Formula  Space group  Case  Functional  Remark  Result
baddeleyite-type HfO₂  -  pair made of a barium substitutional on hafnium and a tungsten substitutional on hafnium (BaHf–WHf), charge -1, spin 1/2, about C1 symmetry, nucleus: Hf with 7 O at 2.06 to 2.23 Å, 3.85 Å from the atom with the most spin  r²SCAN on HSE06 geometries  hardly checked against measurements for such a metal; the isotropic part lacks core polarization  isotropic component of the ¹⁷⁷Hf hyperfine tensor 18.3 MHz; ¹⁷⁷Hf anisotropic hyperfine parameter b (A∥ = a + 2b) 1.03 MHz
substitutional In at the Ti site 1.1 Å below the Si/Ti-terminated Ti₅Si₃(0001) surface  -  -  rev-vdW-DF2  -  z(In) − z(top atoms of clean surface) -0.80 angstrom; In displacement from the ideal lattice site 0.33 angstrom; distance from the indium atom to its nearest silicon neighbor 2.61 angstrom; distance from the indium atom to its nearest titanium neighbor 2.93 angstrom; net Bader charge of In 0.09 e; largest host-lattice atomic displacement u_max 0.19 angstrom
ZnO  -  vanadium substitutional on zinc, charge +1, spin 1, about C3v symmetry, nucleus: V with 4 O at 1.91 to 1.92 Å, part of the defect and with the most spin  PBEsol on HSE06 geometries  transition-metal guests' couplings missed their lab check; the orbital term is left out, and may be large  isotropic hyperfine constant a_iso of vanadium-51 -90.3 MHz; A_dip(⁵¹V) (A∥ = A_iso + 2A_dip) 7.27 MHz
amorphous In-Ga oxide (In:Ga = 1:5)  -  O atom (bonded to 1 In and 2 Ga; 2.38 Å from the defect) at an O vacancy with one H 2.9 Å away (charge -1; as H on metal; the missing O was bonded to 4 Ga; the metals nearest to the vacant site are Ga at 1.4 Å, Ga at 1.5 Å, Ga at 2.4 Å, Ga at 3.5 Å and Ga at 3.8 Å)  HSE06 on r²SCAN geometries  such values missed their lab check; a learned potential made the glass; metals trap two of the electrons, and in HSE06 such forms are almost never as stable as charge +1  NQCC C_Q for ¹⁷O 5.13 MHz
amorphous In-Ga-Zn oxide (In:Ga:Zn = 1:1:2)  -  In atom (bonded to 6 O; 3.40 Å from the defect) at interstitial H (charge -1; as a hydroxyl; nearest metals Zn at 2.4 Å, In at 2.6 Å, In at 2.7 Å, Ga at 2.9 Å and Zn at 2.9 Å)  DFT (r2SCAN)  such values missed their lab check, which had only other elements; a learned potential made the glass; it may ionize in a larger cell; metals trap two of the electrons, and in HSE06 such forms are almost never as stable as charge +1; includes a lasting rearrangement of the glass; the sign means little, as η is near 1  nuclear quadrupole interaction constant C_Q(¹¹⁵In) 213 MHz; asymmetry parameter η of the electric field gradient tensor 0.98
aqueous Zr-O scission with HF₂⁻ as the etching species (Zr(OH)₃-OZr(OH)₃ cluster for ZrO₂)  -  no extra explicit H2O, [etchant] = 1 M, pathway where the new group coordinates to the metal first  PBE0-D3(BJ)/SMD//B3LYP-D4  this method missed its lab check; includes the metal's uptake of water; the metal may hold too few waters; with so few waters the separated reactants lie too high, so the etchant seems too reactive; forms with a further bridge, which can be much lower, were left out  Gibbs free energy of the reactant complex relative to the separated reactants at 25 °C -0.2 kJ/mol; Gibbs free energy difference ΔG at 25 °C of transition state 1 (Zr-F formation accompanied by H transfer) with respect to the sum of the isolated reactants 6.6 kJ/mol; free-energy difference at 25 °C (first intermediate, with the bond intact and a non-water entering group attached to the metal, minus separated reactants) -42.5 kJ/mol; ΔG‡(TS2) with respect to the separated reactants for Zr–F bond formation at 25 °C -25.7 kJ/mol; Gibbs energy of the 2nd intermediate with respect to the infinitely separated reactants at 25 °C (bond retained, new group other than water coordinated to the metal) -92.4 kJ/mol; Gibbs free energy of TS3 (H transfer) relative to the separated reactants at 25 °C -27.7 kJ/mol
rhombohedral TiBaO₃  R3m  iron substitutional on barium (FeBa)  hybrid DFT (HSE06)  less sure for a partly filled d or f shell; the carriers may be the host's own; a charge may not be stable; the host's gap is unsure; this method missed its lab check  (0/−2) defect level below the bottom of the conduction band 0.61 eV
amorphous In-Ga-Zn oxide (In:Ga:Zn = 1:3:2)  -  O atom (neighbours Ga at 1.84 Å (which has 4 O), Ga at 1.90 Å (5 O), In at 2.11 Å (5 O); 2.9 Å from the defect) at an O vacancy (charge +2; the missing O was bonded to 2 Ga and 1 Zn; nearest metals Ga at 1.9 Å, Zn at 2.6 Å, Ga at 2.6 Å, Ga at 3.3 Å and Zn at 3.4 Å)  HSE06 ΔSCF on r²SCAN geometries  not checked against measurements; a learned potential made the glass; without the cell's charged background, about 0.2 eV higher per unit of positive charge  O 1s core-level shift (CLS) from the mean O binding energy in the pristine film 0.12 eV
Si(100)-(2×1), with one H on each dimer atom  -  etch step (*Si)SiBr3 + Br(g) → *Si• + SiBr4(g) (Br• breaking the last Si-Si back bond; once the site has reacted with 2 HBr), 1.18 nm² cell  HSE06-D3(BJ)//r²SCAN+rVV10 with a ωB97M-V cluster correction  not checked against measurements; without the halogen atom's spin-orbit coupling  binding energy of the reactant on the surface before reaction (negative if bound) -0.26 eV
gas-phase ligand exchange Sb(N(CH₃)₂)3 + AlH₃ → SbH(N(CH₃)₂)2 + AlH₂(N(CH₃)₂)  -  -  transition-state theory with Eckart tunneling on PBE0-D3(BJ)//ωB97X-D3(BJ)  not checked against measurements; in ωB97M-V at 300 °C it's limited by collisions, so only an upper bound; overstated, as the saddle lies below the reactants; the pair may be trapped as a complex  log₁₀ of the rate coefficient in cm³ molecule⁻¹ s⁻¹ at 100 °C in the high-pressure limit -9.4; log₁₀ of the rate coefficient in cm³ molecule⁻¹ s⁻¹ at 200 °C in the high-pressure limit -9.3; log₁₀ of the rate coefficient in cm³ molecule⁻¹ s⁻¹ at 300 °C in the high-pressure limit -9.3; log₁₀ of the rate coefficient in cm³ molecule⁻¹ s⁻¹ at 400 °C in the high-pressure limit -9.2
amorphous SiO₂ with one added Ta atom  -  net charge 0, mean of the cells  DFT (r2SCAN)  a learned potential made the glass  Bader atomic charge of Ta at the migration starting point 1.97 e; initial-state total magnetic moment for migration 1 Bohr magnetons; nearest-neighbor distance of Ta in the initial state of migration 1.89 angstrom; host strain energy at the start of the migration path 13.79 eV
reaction AlH3(N(CH3)3)* → AlH3* + N(CH3)3* on Al/Rh-terminated RhAl(110) precovered with 3.0 CH2CHCH2 per nm²  -  A = 1.01 nm²  harmonic transition-state theory on r²SCAN+rVV10//rev-vdW-DF2  the same calculation in rev-vdW-DF2 missed its lab check on clean surfaces' barriers; only an estimate, as no saddle converged; may be too fast, as any rise to the separated fragments isn't counted  200 °C forward rate constant, log10(k/s⁻¹) 5.5; 300 °C forward rate constant, log10(k/s⁻¹) 7.0; 400 °C forward rate constant, log10(k/s⁻¹) 8.0; log10 of the reactive sticking coefficient at 300 °C, neglecting site blocking by the layer 0.0
phosphosilicate glass with one P to eight Si (modelled as Si32P4O74)  -  reaction P=O + H2 → P(H)-OH of one molecule with one P=O bond, at one 1.45 Å bond picked as typical, with the attacked P bonded to O at 1.45, O at 1.55, O at 1.58 and O at 1.58 Å, and the double bond's O to 1 P  r²SCAN on r²SCAN+rVV10 geometries  the same calculation in r2SCAN+rVV10 missed its lab check on reaction energies; the glass is a bond-switching model  E(product) − E(empty glass) − E(free molecule) 0.78 eV
ZrSiO4  I41/amd  N on O's site next to P on Si's site, charge +1, Cs symmetry  DFT (r2SCAN)  -  average distance between the defect P atom and 3 neighboring O atoms 1.536 angstrom; N–P bond length at the defect 1.626 angstrom; net integrated spin magnetization 1 Bohr magnetons
pristine Cu(111)  -  F atom (bonded to Si; one of 2 alike) of intact adsorbed SiF2, adsorption density 1.14 nm⁻²  r²SCAN+rVV10  -  F–Si bond length 1.59 angstrom; height h above the top non-H atom of the adsorbate-free slab 2.9 angstrom
a-GaZnO (Ga:Zn = 5:1)  -  O atom (of a hydroxyl; neighbours Ga at 1.93 Å (which has 4 O), Zn at 2.18 Å (3 O), Ga at 2.23 Å (5 O); H at 1.008 Å; 1.01 Å from the defect) at interstitial H (charge -1; as a hydroxyl; nearest metals Ga at 2.4 Å, Ga at 2.6 Å, Zn at 2.6 Å, Ga at 2.7 Å and Zn at 2.9 Å)  LAK ΔSCF on r²SCAN geometries  a learned potential made the glass; metals trap two of the electrons; includes a lasting rearrangement of the glass; without the cell's charged background, about 0.2 eV higher per unit of positive charge  O 1s core-level shift (CLS) from the mean O binding energy in the pristine film 1.54 eV